Formula  System  Functional  Remark  Result
interstitial H near the interface of amorphous HfO2 on amorphous InGaZnO4  5.6 Å into the amorphous HfO2 from interface 2, bonded to 1 O at charge +1, bonded to 2 Hf at charge -1  HSE06 hybrid DFT  one site in one model  net spin moment (charge state +1) 0.00 μB; length of the H atom's shortest bond, to O (charge state +1) 0.976 Å; intrinsic atomic orbital (IAO) charge of the H atom (charge state +1) 0.37 e
an O vacancy with 2 N in place of 2 O beside it near the interface of amorphous Al2O3 on bixbyite In2O3(001)  0.1 Å into the amorphous Al2O3 from interface 1  HSE06 hybrid DFT  one site in one model  net spin moment (charge state 0) 0.00 μB
Si-for-Se substitution in a freestanding 2H-phase WSe2 monolayer  -  HSE06 hybrid DFT  such sites, shapes and spins missed their lab check  net spin moment (charge -2) 0.0 μB; distance from the Si atom to its nearest neighbour, W (charge -2) 2.55 Å; Bader charge of the Si atom (charge -2) 0.02 e
Fe on Ga's site with added H near the interface of amorphous Al2O3 on amorphous InGaZnO4  2.3 Å into the amorphous InGaZnO4 from interface 1  HSE06 hybrid DFT  one site in one model  net spin moment (charge state +2) 4 μB; largest Hirshfeld spin of one atom, on Fe (charge state +2) 3.40 μB
one additional La atom in an amorphous SiOₓ network with x = 1.5  q = +1, mean over supercells  r2SCAN meta-GGA  the glass is a bond-switching model  net spin moment (at the start of migration) 0 μB; distance from La to its nearest atom (at the start of migration) 2.10 Å; strain energy of the glass (at the start of migration) 5.92 eV
oxygen vacancy (V_O) close to the interface between amorphous ZrO2 and amorphous Al2O3  within a-ZrO2, 4.2 Å beyond interface 1, first shell of 3 Zr  HSE06 hybrid DFT  one site in one model  net spin moment (charge state -2) 0.00 μB; shortest distance across the vacancy, Zr-Zr (charge state -2) 3.57 Å
Si vacancy near the interface of SiO2 on the polar faces of 4H-SiC (model 4)  interface 2: SiO2 on C-face 4H-SiC(000-1), depth in SiC: 3.8 Å, nearest neighbors of site: 4 C  HSE06 hybrid DFT  one site in one model  net spin moment (charge state -1) 3 μB; shortest distance across the vacancy, C-C (charge state -1) 3.30 Å; largest Hirshfeld spin of one atom, on C (charge state -1) 0.50 μB
Cr-for-Pt substitution in a freestanding 1T-phase PtSe2 monolayer  -  HSE06 hybrid DFT  may be a broken-symmetry spin state; such sites, shapes and spins missed their lab check  net spin moment (charge +1) 1 μB
Ge vacancy near the interface of SiO2 on relaxed Si0.75Ge0.25(001)  at a depth of 7.9 Å in the Si0.75Ge0.25 from interface 1, with 1 Ge + 3 Si as nearest neighbors  HSE06 hybrid DFT  one site in one model  net spin moment (charge state -3) 1 μB; shortest distance across the vacancy, Si-Ge (charge state -3) 3.05 Å; largest Hirshfeld spin of one atom, on Si (charge state -3) 0.30 μB
N dangling bond (backed by two Si) near the interface of SiO2 on Si3N4 (model 2)  at a depth of 5.1 Å in amorphous Si3N4 from interface 1  HSE06 hybrid DFT  one site in one model  net spin moment (charge state -1) 0.00 μB; length of the N atom's shortest bond, to Si (charge state -1) 1.621 Å; intrinsic atomic orbital (IAO) charge of the N atom (charge state -1) -1.19 e
interstitial H near the interface of amorphous Hf0.5Zr0.5O2 on amorphous SiO2  0.1 Å into the amorphous Hf0.5Zr0.5O2 from interface 1, bonded to 1 O at charge +1, bonded to 1 Hf at charge -1  HSE06 hybrid DFT  one site in one model; its depth differs with its charge  net spin moment (charge state +1) 0.00 μB; length of the H atom's shortest bond, to O (charge state +1) 0.968 Å; intrinsic atomic orbital (IAO) charge of the H atom (charge state +1) 0.42 e
N vacancy near the interface of Al0.25Ga0.75N strained in-plane to the GaN(0001) lattice  3.6 Å deep in GaN from interface 2, the N-polar (000-1) face of GaN in contact with Al0.25Ga0.75N, 4-fold Ga coordinated  HSE06 hybrid DFT  one site in one model  net spin moment (charge state +2) 1 μB; shortest distance across the vacancy, Ga-Ga (charge state +2) 3.51 Å; largest Hirshfeld spin of one atom, on Ga (charge state +2) 0.15 μB